{"compound": "Si-Si back-bond oxidation of edge Si(OH)2-Si on an H-saturated Si10 cluster mimicking a (100) silicon face, by H2O2 and F⁻ in water", "system": "3 further explicit waters, etchant at 1 mol/L, its parts already together, multistep oxidation", "method": "ωB97M-V/C-PCM//B3LYP-D4", "remark": "this method missed its lab check; the change with temperature is unreliable", "log10 of the Eyring rate per bond in s⁻¹ (80 °C, 1 mol/L of preassociated etchant)": 2.8}
{"compound": "H3O⁺-assisted hydrolysis of Si(OSiH3)F2–OSiH3 (a cluster mimicking SiO2) at the Si–O bond in water", "system": "4 further explicit waters, etchant at 1 mol/L, associative path", "method": "PBE0-D3(BJ)/SMD//B3LYP-D4", "remark": "this method missed its lab check; the change with temperature is unreliable; probably too high, as the hydronium must stay beside the bond", "log10 of the Eyring rate per bond in s⁻¹ (80 °C, 1 mol/L of etchant)": 1.5, "log10 of the Eyring rate per bond in s⁻¹ (160 °C, 1 mol/L of etchant)": 1.7}
{"compound": "Si–Si scission by HF(aq) in SiH3-SiH3 (Si cluster model)", "system": "6 further explicit waters, etchant at 1 mol/L, associative path", "method": "ωB97M-V/C-PCM//B3LYP-D4", "remark": "this method missed its lab check; the change with temperature is unreliable", "log10 of the Eyring rate per bond in s⁻¹ (80 °C, 1 mol/L of etchant)": -3.6}
{"compound": "HF2⁻-mediated Si–O bond scission in the SiO2 model cluster Si(OSiH3)(OH)2-OSiH3 in water", "system": "6 further explicit waters, etchant at 1 mol/L, associative path", "method": "LC-ωPBE-D3(BJ)/SMD//B3LYP-D4", "remark": "this method missed its lab check; the change with temperature is unreliable", "log10 of the Eyring rate per bond in s⁻¹ (80 °C, 1 mol/L of etchant)": 4.1}
{"compound": "neutral Si–Ge bond hydrolysis in Si(GeH3)(OH)2–GeH3 (SiGe cluster model) in water", "system": "no further explicit waters, etchant at 1 mol/L, direct path with no adduct", "method": "r2SCAN-D4/SMD//B3LYP-D4", "remark": "this method missed its lab check; the change with temperature is unreliable; ωB97M-V's barriers for Ge and SiGe are far above those from measured etch rates", "log10 of the Eyring rate per bond in s⁻¹ (80 °C, in pure water)": -6.1, "log10 of the Eyring rate per bond in s⁻¹ (160 °C, in pure water)": -3.4}
{"compound": "the aqueous oxidation of the Ge-Si bond of GeH3-SiH3 (a cluster model of SiGe) by H2O2 with HF", "system": "3 further explicit waters, etchant at 1 mol/L, its parts already together, multistep oxidation", "method": "LC-ωPBE-D3(BJ)/SMD//B3LYP-D4", "remark": "this method missed its lab check; the change with temperature is unreliable; ωB97M-V's barriers for Ge and SiGe are far above those from measured etch rates", "log10 of the Eyring rate per bond in s⁻¹ (80 °C, 1 mol/L of preassociated etchant)": -10.0}
{"compound": "reaction of H3PO4 with Sn(OH)2F–OSn(OH)3 (model compound for SnO2) that cleaves the Sn–O linkage in aqueous solution", "system": "3 further explicit waters, etchant at 1 mol/L, a path on which the metal first binds the new group", "method": "r2SCAN-D4/SMD//B3LYP-D4", "remark": "this method missed its lab check; the change with temperature is unreliable; rough, as its top isn't a saddle; the metal has fewer neighbors than in many solids, so may react far more easily than its film; the metal may hold too few waters; ωB97M-V's barriers on metals are below measured ones; forms with a further bridge, which can be much lower, were left out", "log10 of the Eyring rate per bond in s⁻¹ (80 °C, 1 mol/L of etchant)": 3.8, "log10 of the Eyring rate per bond in s⁻¹ (160 °C, 1 mol/L of etchant)": 5.5}
{"compound": "aqueous cleavage of the Si-O bond of Si(C(CH3)3)(CH3)2-OSiH3 (a cluster model of a silylated oxide or low-k film) by HF2⁻", "system": "3 further explicit waters, etchant at 1 mol/L, direct path with no adduct", "method": "PBE0-D3(BJ)/SMD//B3LYP-D4", "remark": "this method missed its lab check; the change with temperature is unreliable", "log10 of the Eyring rate per bond in s⁻¹ (80 °C, 1 mol/L of etchant)": -4.9}
{"compound": "the aqueous cleavage of the Si-H bond of Si(OH)3-H by F⁻ with NH4⁺", "system": "3 further explicit waters, etchant at 1 mol/L, its parts already together, associative path", "method": "LC-ωPBE-D3(BJ)/SMD//B3LYP-D4", "remark": "this method missed its lab check; the change with temperature is unreliable", "log10 of the Eyring rate per bond in s⁻¹ (80 °C, 1 mol/L of preassociated etchant)": -0.9}
{"compound": "rupture of the Si–N linkage upon HF2⁻ attack on SiF3–N(SiH3)2 (a molecular model of silicon nitride) in aqueous media", "system": "4 further explicit waters, etchant at 1 mol/L, associative path", "method": "PBE0-D3(BJ)/SMD//B3LYP-D4", "remark": "this method missed its lab check; the change with temperature is unreliable; ωB97M-V's Si-N barriers are far below those from measured etch rates", "log10 of the Eyring rate per bond in s⁻¹ (80 °C, 1 mol/L of etchant)": 6.8}
{"compound": "acetolysis of the Si-N bond of the silicon nitride cluster model SiF3-N(SiH3)2 by acetic acid in aqueous solution", "system": "3 further explicit waters, etchant at 1 mol/L, associative path", "method": "ωB97M-V/C-PCM//B3LYP-D4", "remark": "this method missed its lab check; the change with temperature is unreliable; another of the molecules may react from a side branch more easily; ωB97M-V's Si-N barriers are far below those from measured etch rates", "log10 of the Eyring rate per bond in s⁻¹ (80 °C, 1 mol/L of etchant)": 2.8}
{"compound": "Si–Sn bond oxidation in SiH2(OH)-SnH3 (SiGeSn cluster model) by aqueous H2O2", "system": "3 further explicit waters, etchant at 1 mol/L, multistep oxidation", "method": "LC-ωPBE-D3(BJ)/SMD//B3LYP-D4", "remark": "this method missed its lab check; the change with temperature is unreliable", "log10 of the Eyring rate per bond in s⁻¹ (80 °C, 1 mol/L of etchant)": -2.1}
{"compound": "HO2⁻(aq) oxidation of the Si–C bond of the SiC or SiCO cluster model Si(OH)2F–CH2SiH3", "system": "3 further explicit waters, etchant at 1 mol/L, multistep oxidation", "method": "LC-ωPBE-D3(BJ)/SMD//B3LYP-D4", "remark": "this method missed its lab check; the change with temperature is unreliable", "log10 of the Eyring rate per bond in s⁻¹ (80 °C, 1 mol/L of etchant)": -10.8}
{"compound": "reaction of HF with TaO(OH)2–OTaO(OH)2 (model compound for Ta2O5) that cleaves the Ta–O linkage in aqueous solution", "system": "no further explicit waters, etchant at 1 mol/L, a path on which the metal first binds the new group", "method": "PBE0-D3(BJ)/SMD//B3LYP-D4", "remark": "this method missed its lab check; the change with temperature is unreliable; the metal has fewer neighbors than in many solids, so may react far more easily than its film; the metal may hold too few waters; ωB97M-V's barriers on metals are below measured ones; forms with a further bridge, which can be much lower, were left out", "log10 of the Eyring rate per bond in s⁻¹ (80 °C, 1 mol/L of etchant)": 3.4}
{"compound": "Si–Cl bond-breaking reaction of Si(SiH3)3–Cl, a cluster model for Si following halogen-based etching, with OH⁻(aq)", "system": "3 further explicit waters, etchant at 1 mol/L, direct path with no adduct", "method": "ωB97M-V/C-PCM//B3LYP-D4", "remark": "this method missed its lab check; the change with temperature is unreliable", "log10 of the Eyring rate per bond in s⁻¹ (80 °C, 1 mol/L of etchant)": 6.2}
{"compound": "Si(OH)3-Si(GeH3)3 SiGe cluster model with its Si-Si bond oxidized by HO2⁻ in aqueous solution", "system": "3 further explicit waters, etchant at 1 mol/L, multistep oxidation", "method": "PBE0-D3(BJ)/SMD//B3LYP-D4", "remark": "this method missed its lab check; the change with temperature is unreliable", "log10 of the Eyring rate per bond in s⁻¹ (80 °C, 1 mol/L of etchant)": 5.7}